Simulation summary

Crystal, Space group, Theory, Result
LiPaTiO5, C2/c, DFT (r2SCAN), energy separation between the two highest valence bands 0.16 eV
K3Na2SnAs3, Cmce, r2SCAN+rVV10, elastic stiffness C44 11.9 GPa; elastic stiffness C55 9.2 GPa; elastic stiffness C66 20.6 GPa
Ag3NSeO3, R3c, DFT (r2SCAN), "electron effective mass m_n* (density of states) 0.47 m₀; CB effective density of states at 300 K 8.1e+18 cm^-3; energy offset of the second conduction band from the first 2.98 eV; effective mass (holes) 2.3 m₀; m*_DOS,h 5.7 m₀; N_V (300 K) 3.4e+20 cm^-3"
Dy2ErIn3Te6, C2/m, r2SCAN+rVV10, E_form -1.13 eV atom⁻¹
Sc5CN4, I4/m, DFT (r2SCAN), average imaginary part of the interband relative permittivity (800–2500 nm) 7.2
Co2Se, Cmcm, r2SCAN+rVV10, CIE 1976 lightness 79; CIELAB a* -1; b* 4; C*_ab 4
Y2MnCo3, P6_3/mmc, DFT (r2SCAN), electric field gradient (EFG) V_zz at yttrium nuclei 0.19 ×10²¹ V/m²; electric field gradient asymmetry η at the yttrium nucleus 0.00; electric field gradient (EFG) V_zz at manganese nuclei -6.32 ×10²¹ V/m²; electric field gradient asymmetry η at the manganese nucleus 0.00; absolute value of eQV_zz/h at the manganese nucleus 50.4 MHz; maximum manganese nuclear quadrupole resonance (NQR) frequency 15.1 MHz
Ba2AgBiO6, C2/m, DFT (r2SCAN), electron effective mass m* 1.30 m₀
Mg8IrAu2, C2/m, DFT (r2SCAN), optical reflectivity R at 450 nm 67 %; optical reflectivity R at 550 nm 59 %; optical reflectivity R at 633 nm 64 %; optical reflectivity R at 650 nm 66 %
Sc2FeNiC, P4/mmm, hybrid DFT (HSE06), theoretical VBM–CBM gap 0.00 eV
Ca2Cu3AuGa4, P-4m2, DFT (r2SCAN), interband imaginary permittivity ε″ at 0.5 eV 95; interband imaginary permittivity ε″ at 0.75 eV 49; interband imaginary permittivity ε″ at 1 eV 29; interband imaginary permittivity ε″ at 1.25 eV 20; interband imaginary permittivity ε″ at 1.5 eV 19; interband imaginary permittivity ε″ at 2 eV 13
Ca4Pd2Au5, P2/m, DFT (r2SCAN), hyperbolic window width 0.00 eV; average imaginary part of the interband relative permittivity (800–2500 nm) 25
Sc2GeBr2, R-3m, r2SCAN+rVV10, electric field gradient (EFG) V_zz at scandium nuclei 0.185 ×10²¹ V/m²; electric field gradient asymmetry η at the scandium nucleus 0.00; absolute value of eQV_zz/h at the scandium nucleus 0.987 MHz; maximum scandium nuclear quadrupole resonance (NQR) frequency 0.211 MHz; electric field gradient (EFG) V_zz at germanium nuclei -1.76 ×10²¹ V/m²; electric field gradient asymmetry η at the germanium nucleus 0.00
Co2Pd, I4/mmm, DFT (r2SCAN), DOS(E_F) 0.67 per eV per atom
HfSb2, P4/nmm, DFT (r2SCAN), position of the reflectivity dip 410 nm; reflectance at the dip minimum 48 %
CsRbFeBr4, P-1, r2SCAN+U+rVV10, 5p orbital population per Cs atom (occupied states) 6.0; DOS-weighted average of E − E_VBM over occupied Cs 5p states -7.40 eV; 4p orbital population per Rb atom (occupied states) 6.0; DOS-weighted average of E − E_VBM over occupied Rb 4p states -9.97 eV; 3d orbital population per Fe atom (occupied states) 6.3; DOS-weighted average of E − E_VBM over occupied Fe 3d states -3.70 eV
SrYGaS4, P21/m, DFT (r2SCAN), electric field gradient (EFG) V_zz at strontium nuclei -4.18 ×10²¹ V/m²; electric field gradient asymmetry η at the strontium nucleus 0.52; absolute value of eQV_zz/h at the strontium nucleus 30.9 MHz; maximum strontium nuclear quadrupole resonance (NQR) frequency 5.03 MHz; electric field gradient (EFG) V_zz at yttrium nuclei 7.43 ×10²¹ V/m²; electric field gradient asymmetry η at the yttrium nucleus 0.82
Nd2(HPO3)3·H2O, P21/c, DFT (r2SCAN), elastic stiffness C11 97.1 GPa; elastic stiffness C12 32.5 GPa; elastic stiffness C13 39.1 GPa; elastic stiffness C22 66.7 GPa; elastic stiffness C23 45.0 GPa; elastic stiffness C33 129 GPa
Cu3CoF8, P1, hybrid DFT (HSE06), maximum absolute local magnetic moment on Co (atomic-sphere integration) 2.61 μ_B; maximum absolute local magnetic moment on Cu (atomic-sphere integration) 0.84 μ_B
BaReO4F, C2/m, DFT (r2SCAN), effective electron mass in the b direction 3.1 m₀; effective electron mass at 8° to the a direction 3.1 m₀; effective electron mass at 8° to the ab-plane normal 4.3 m₀
Tb2FeGa8, P4/mmm, DFT (r2SCAN), elastic stiffness C11 157 GPa; elastic stiffness C12 29.9 GPa; elastic stiffness C13 46.1 GPa; elastic stiffness C33 157 GPa; elastic stiffness C44 51.6 GPa; elastic stiffness C66 46.8 GPa
Ca2OTe, P4/nmm, DFT (r2SCAN), "electron effective mass m_n* (density of states) 0.45 m₀; CB effective density of states at 300 K 7.6e+18 cm^-3; energy offset of the second conduction band from the first 0.64 eV; effective mass (holes) 0.81 m₀; m*_DOS,h 2.3 m₀; N_V (300 K) 8.8e+19 cm^-3"
SrNi4Si4, P4_2/nmc, DFT (r2SCAN), E_form -0.48 eV atom⁻¹
Ta2NbRuPt2, Pmma, DFT (r2SCAN), "plasma energy ħω_p 3.97 eV; Fermi-surface rms average of v_F 3.77 ×10⁵ m/s; electrical resistivity times electron MFP 13.2 ×10⁻¹⁶ Ω m²; ω_p,min 2.51 eV; largest intraband plasma frequency 5.19 eV; ρλ along the most favorable axis 8.40 ×10⁻¹⁶ Ω m²"
Zr4NbNi4P4, I4/m, DFT (r2SCAN), mean Bader charge on zirconium atoms 1.48 e; mean Bader charge on niobium atoms 0.26 e; mean Bader charge on nickel atoms -0.14 e; mean Bader charge on phosphorus atoms -1.40 e
YPd8Ga4, I4/mmm, DFT (r2SCAN), absorption cross section per unit volume of a small sphere in water from 400 to 700 nm 18 μm²/μm³; absorption cross section per unit volume of a small sphere in water from 700 to 1350 nm 5.2 μm²/μm³
Na2GeTeO6, P-31c, DFT (r2SCAN), energy separation between the two highest valence bands 0.00 eV
Ce2PuHf3N6, C2/m, DFT (r2SCAN), N_5d(E_F) of Ce in states/(eV·Ce atom) 0.54; N_4f(E_F) of Ce in states/(eV·Ce atom) 1.43; N_6d(E_F) of Pu in states/(eV·Pu atom) 0.49; N_5f(E_F) of Pu in states/(eV·Pu atom) 1.37; N_5d(E_F) of Hf in states/(eV·Hf atom) 0.22; N_2p(E_F) of N in states/(eV·N atom) 0.059
Sn2SeCl2, R-3m, r2SCAN+rVV10, energy separation between the two highest valence bands 1.46 eV
ZrSi64, P-43m, DFT (r2SCAN), G 58.6 GPa; Young's modulus 146 GPa; Poisson's ratio ν 0.25; density ρ 2.40 g/cm^3; incompressibility K 96.2 GPa; universal anisotropy factor A_U 0.20
Tl2TiBr5Cl, I4mm, r2SCAN+rVV10, E_form -1.29 eV atom⁻¹
CrNi2Rh, P4/mmm, DFT (r2SCAN), ρλ figure of merit along the worst transport axis 7.37 ×10⁻¹⁶ Ω m²; current spin polarization 62 %